DFT results

Compound; Symmetry; Functional; Computed band gap [eV]
Cl4Na2O2Ru; I4/mmm; DD-RSH-CAM; 4.59